Simulation summary

The (As_Si + Sb_Si) complex in zinc-blende Si0.5Ge0.5 (ordered alloy) was studied in r²SCAN, where its E(2+/+) - E_VBM equals 0.62 eV.
Within HSE06, Mg on Hf's site next to Ti on Hf's site in HfO2 (Pca21) (remark: the host may rearrange around Mg_Hf–Ti_Hf(0)) is found to have an E(0/2−) - E_VBM of 1.50 eV and an E_CBM - E(0/2−) of 4.59 eV.
Within HSE06, H_i in LaPdSbO6 (P312) is found to have an E(+/0) - E_VBM of 2.19 eV, an E_CBM - E(+/0) of 1.36 eV, an E(0/−) - E_VBM of 3.05 eV and an E_CBM - E(0/−) of 0.50 eV.
V_N in Mg2AsN3 (Cmc2_1) (crystallographic site 8b, atomic coordinates (0.15, 0.19, 0.41)) was studied in DD-RSH-CAM (remark: further charges may be stable), where its E(3+/2+) - E_VBM equals 0.30 eV, its E_CBM - E(3+/2+) equals 4.65 eV, its E(2+/+) - E_VBM equals 0.60 eV, its E_CBM - E(2+/+) equals 4.35 eV, its E(+/0) - E_VBM equals 4.11 eV and its E_CBM - E(+/0) equals 0.85 eV.